Computed values

RbBSe3 (P2_1/c, no. 14) (+1.6% biaxial strain parallel to (100), zero out-of-plane strain) was studied in DFT-r2SCAN, where its CBM effective mass equals 1.02 m₀.
GaAlO3 (Cm, no. 8) was studied in PET-OMat-S (machine-learned potential), where its volume equals 10.3 Å³ per atom.
Mn4Nb2O9 (P-3c1) was studied in PBE+U, where its maximum spin magnetic moment on a single atom equals 4.590 μ_B. Experimentally, it has an ordered moment of 5 μB (ordered corundum, for Mn).
Si5Sn (R32, no. 155) was studied in PET-MAD-S 1.6 (machine-learned potential) (remark: without LO-TO splitting), where its highest-frequency Γ mode without LO–TO splitting equals 270 cm-1.
Pb2ZrSnO6 (P4mm, no. 99) (ε_biax = -2.25% in the (100) plane) was studied in DFT-PBEsol, where its CBM effective mass equals 0.32 m₀.
LaPtAl3 (I4mm, no. 107) was studied in DFT-PBE, where its volume equals 20.6 Å³ per atom.
Pd2Ni2SiGe3 (Pm, no. 6) (ε_biax = +1.5% in the (001) plane) was studied in DFT-PBEsol, where its near-Fermi-level density of states (DOS, window half-width ≈ 0.2 eV) equals 0.288 states/eV per atom, its strain energy equals 4.054 meV per atom and its mean in-plane stress (negative in compression) equals 2.954 GPa.
Within DFT-r2SCAN, In3Al3P2Sb4 (P3m1, no. 156) (under an applied pressure of 2 GPa) is found to have a (V − V0)/V0 of -3.290 %.
yttrium monotelluride (YTe) (P6_3/mmc, no. 194) was studied in revPBE, where its near-Fermi-level density of states (DOS, window half-width ≈ 0.2 eV) equals 0.764 states/eV per atom, its mean Fermi speed equals 3.877 10⁵ m/s and its total-energy difference E − E_P-6m2 equals -32.70 meV per atom.
tin dioxide (SnO2) (Fd-3m, no. 227) was studied in GW (G0W0@PBE), where its calculated band gap equals 4.49 eV. When SnO2 (P42/mnm) is measured, the band gap is 3.5 eV (n-type electrode).
Within DFT (LDA), SnCd2Se3 (I4/mmm, no. 139) is found to have a near-Fermi-level density of states (DOS, window half-width ≈ 0.2 eV) of 0.181 states/eV per atom.
zinc-blende AlAs (F-43m) (+4.5% uniaxial strain along [001]) was studied in HSE06@PBE, where its calculated lowest direct band-gap energy E_dir equals 2.244 eV. Experimentally, unstrained AlAs (zincblende, F-43m) has a smallest direct gap of 3.03 eV (300 K, excitonic gap, high impurity content, photoluminescence).
Within AM05, Al2PAs (Cm) (remark: doubtful) is found to have a CBM effective mass of 0.32 m₀.
Cu2MnGaTe4 (I-4) (+1.6% biaxial strain in the (001) plane) was studied in PET-OMat-S (machine-learned potential), where its strain energy equals 1.898 meV per atom and its mean in-plane stress (negative in compression) equals 0.682 GPa.
MoFeB2 (Pmc21) was studied in DFT-PBEsol, where its magnetic moment equals 0.37 Bohr magnetons per atom.
Within rev-vdW-DF2, SbB2P3 (Cmcm, no. 63) is found to have a volume of 18.2 Å³ per atom.
B4 magnesium oxide was studied in DFT-r2SCAN, where its relative energy (rocksalt phase = 0) equals 114.1 meV per atom.
Within GFN1-xTB (tight binding), W3MoSe8 (P-6m2, no. 187) is found to have a calculated band gap of 1.10 eV.
Zn2SSe (R3m, no. 160) (uniaxially strained by -1.2% along [0001]) was studied in DFT-PBEsol (remark: without LO-TO splitting), where its highest-frequency Γ mode without LO–TO splitting equals 307 cm-1.
HfZrO4 (P4/mmm) was studied in DFT (LDA), where its frequency of the lowest Γ-point optical mode (negative values denote imaginary frequencies) equals -204.7 cm-1, its direction-averaged optical dielectric constant equals 5.602, its directionally averaged long-wavelength refractive index equals 2.367 and its optical anisotropy Δn (ne − no) equals 0.000.
ScTaNb2Mn2 (Imm2) (-3% biaxial strain in the (001) plane, other dimensions held) was studied in DFT-PBEsol, where its near-Fermi-level density of states (DOS, window half-width ≈ 0.2 eV) equals 0.689 states/eV per atom, its strain energy equals 39.22 meV per atom and its mean in-plane stress (negative in compression) equals -13.65 GPa.
KTiO3 (P4mm) was studied in DFT-PBE, where its volume equals 15.5 Å³ per atom.
Within GFN1-xTB (tight binding), Ga3AlO6 (Cm) (+3% biaxial strain in the (001) plane) is found to have a volume of 11.6 Å³ per atom.
Cd3Hg3Zn2Se8 (Cmm2, no. 35) (+2.4% biaxial strain parallel to (001), zero out-of-plane strain) was studied in DFT-PBE (remark: doubtful: the gap is so narrow that the bands may be crossed or inverted), where its calculated lowest direct band-gap energy E_dir equals 0.019 eV.